Calculations on Ba<sub>2</sub>Cu<sub>3</sub>Si<sub>5</sub> (space group Ibam, #72) with DFT-r2SCAN yield an E<sub>f</sub> of -0.26 eV/atom.

Calculations on Fe<sub>5</sub>Ni<sub>6</sub>Ga (space group Immm, #71) with DFT-r2SCAN yield an E<sub>f</sub> of -0.14 eV/atom.

Calculations on TaNb<sub>2</sub>Mo (space group P4/mmm, #123) with DFT-r2SCAN yield an E<sub>f</sub> of -0.07 eV/atom.

With DFT-r2SCAN, we obtain for CaRh<sub>2</sub>GaSi (space group P4/nmm, #129) an E<sub>f</sub> of -0.93 eV/atom.

With DFT-r2SCAN, we obtain for LaPd<sub>2</sub>Zn<sub>10</sub> (space group Fmmm, #69) an E<sub>f</sub> of -0.31 eV/atom.

Calculations on LaTh3N4 (space group Cmmm) with DFT-r2SCAN yield an E<sub>f</sub> of -1.71 eV/atom.

With DFT-r2SCAN, we obtain for PbYAgS<sub>3</sub> (space group C2/m, #12) an E<sub>f</sub> of -1.24 eV/atom.

Calculations on PbTe (space group P6<sub>3</sub>/mmc, #194) with r2SCAN+rVV10 yield an E<sub>f</sub> of -0.32 eV/atom. In the lab, PbTe (B1, Fm-3m) shows a formation enthalpy of -73.2 kJ/mol (298 K).

With r2SCAN+rVV10, we obtain for TiTa2Se2S4 (space group P3m1) an E<sub>f</sub> of -1.17 eV/atom.

With DFT-r2SCAN, we obtain for YNi<sub>2</sub>Ga<sub>2</sub> (space group P4/nmm, #129) an E<sub>f</sub> of -0.60 eV/atom.

Calculations on CsHgAsSe<sub>3</sub> (space group P2<sub>1</sub>/c, #14) with r2SCAN+rVV10 yield an E<sub>f</sub> of -0.61 eV/atom.

Calculations on La<sub>2</sub>Pd<sub>4</sub>BiAs<sub>3</sub> (space group P-4m2, #115) with DFT-r2SCAN yield an E<sub>f</sub> of -0.91 eV/atom.